r2SCAN+rVV10 with HSE06 band edges run on niobium trisulfide-I, P_{S}, Wyckoff 2i, x = 0.04, y = 0.13, z = 0.84, growth conditions giving the defect its lowest formation energy finished: formation energy with Fermi level at valence band top (charge +1) = 0.64 eV, formation energy with Fermi level at valence band top (charge 0) = 1.18 eV, formation energy with Fermi level at valence band top (charge -1) = 2.12 eV
r2SCAN+rVV10 with HSE06 band edges run on Cu2Al2Te3S (space group C2, monoclinic), Cu_{Al}, defect formation energy minimized over growth conditions (remark: further charges may be stable) finished: formation energy with Fermi level in mid gap = 0.24 eV
r2SCAN with HSE06 band edges run on titanite (calcium titanium silicate) (space group C2/c, monoclinic), P_{Si} (remark: further charges may be stable) finished: emission width at 300 K (hole capture at charge 0) = 0.72 eV
r2SCAN+rVV10 run on rock-salt praseodymium arsenide, (111) facet, top layer a half layer of Pr, then As finished: work function = 1.84 eV
r2SCAN with HSE06 band edges run on Ba4RhSbO8 (space group Cmmm, orthorhombic), Sb_{Rh}, defect formation energy minimized over growth conditions (remark: further charges may be stable) finished: formation energy with Fermi level in mid gap = -0.46 eV
r2SCAN with HSE06 band edges run on SrTaF7 (space group P21/m, monoclinic), V_{F}, atomic position 2e: 0.65, 0.25, 0.05 (remark: further charges may be stable) finished: emission width at 300 K (hole capture at charge 0) = 0.83 eV
r²SCAN run on Zn2SnO4 (space group P4122), neutral Zn vacancy, site 4a at 0 0.22 0, Zn-rich finished: unrelaxed formation energy = 6.92 eV, change of net moment = 2 μB
r2SCAN with HSE06 band edges run on Na4AgF5 (space group Immm, orthorhombic), S_{F}, Wyckoff 2d, x = 0.5, y = 0, z = 0.5, most favourable chemical potentials for this defect (remark: further charges may be stable) finished: formation energy with Fermi level in mid gap = 3.89 eV